Simulation summary

tetragonal Y₅BS₄ (#87)
functional: r2SCAN
K0: 92 GPa

orthorhombic In₂Sr₃GeSi (#44)
functional: r2SCAN
density of states at the Fermi energy: 0.26 per eV per atom

cubic intermetallic TiGa₃ (#221)
functional: r2SCAN
unscreened Drude plasma frequency ħω_p: 6.78 eV
lowest plasmon energy ħω_pl: 15.23 eV
solar absorptance of an opaque sample: 37 %
T_lum (film thickness 10 nm): 20 %
mean imaginary part of the interband dielectric function from 800 to 2500 nm: 27

orthorhombic LaMnN₂ (lanthanum manganese nitride) (#59)
functional: HSE06
calculated direct band gap: 1.28 eV

V3WMn4 (Pmmm)
functional: r2SCAN
total DOS at the Fermi energy calculated with SOC: 0.65 per eV per atom
cohesive energy per atom with spin-orbit coupling (SOC): 4.39 eV per atom

tetragonal CuIn₂Se₄ (copper indium selenide) (#82)
functional: r2SCAN+rVV10
average Cu Bader charge: 0.48 e
average In Bader charge: 1.09 e
average Se Bader charge: -0.66 e

triclinic BaWN₃ (barium tungsten nitride) (#1)
functional: HSE06
calculated direct band gap: 2.55 eV
calculated band gap including spin-orbit coupling: 2.02 eV
calculated lowest direct bandgap including spin-orbit interaction: 2.45 eV

monoclinic CdAtBr (#11)
functional: r2SCAN+rVV10 shifted to the HSE06 gap
principal refractive index at 589 nm (8° from a): 2.34
index of refraction at 589 nm almost perpendicular to the ab-plane: 2.38
real part of the refractive index for E ∥ b at 589 nm: 2.44

trigonal ordered Hf₀.₇₅Zr₀.₂₅P (#156)
functional: r2SCAN
rigidity modulus: 88.9 GPa
modulus of elasticity in tension: 223 GPa
Poisson ratio (ν): 0.25
volumetric mass density: 8.58 g/cc
bulk modulus (K): 149 GPa
universal anisotropy: 0.65

tetragonal Rh₅Sc₂B₂Sb (#127)
functional: r2SCAN
ΔHf: -0.87 eV per atom

orthorhombic Ba₃Se₂S (#71)
functional: r2SCAN+rVV10
calculated direct band gap: 2.51 eV

orthorhombic intermetallic Hf₂Rh₅Sn (#55)
functional: r2SCAN
average Hf Bader charge: 1.77 e
average Rh Bader charge: -0.80 e
average Sn Bader charge: 0.46 e

triclinic Li₂CaMoCl₈ (lithium calcium molybdenum chloride) (#2)
functional: r2SCAN+U+rVV10
me*: 6.80 m_e

orthorhombic GaTeCl (#58)
functional: r2SCAN+rVV10
rate of change of the band gap with pressure: -40.3 meV/GPa
calculated dE_g/d ln V: 0.81 eV
bulk modulus (K): 20.1 GPa

Y8IrIn3 (P63mc)
functional: r2SCAN
Vzz(In): 5.94 ×10²¹ V/m²
indium electric field gradient (EFG) asymmetry parameter: 0.79
In quadrupolar coupling magnitude: 111 MHz
highest In NQR frequency: 17.5 MHz

V5Zn (Cmmm)
functional: r2SCAN
worst-axis ρ0λ: 24.2 ×10⁻¹⁶ Ω m²